Simulation summary

F-43m GaAs(111)B on R-3m TlErS2(0001) / r²SCAN+rVV10 with HSE06 band edges (remark: 4f levels left out) / valence band lineup (GaAs measured from TlErS2) 1.43 eV / conduction band lineup (GaAs measured from TlErS2) 0.919 eV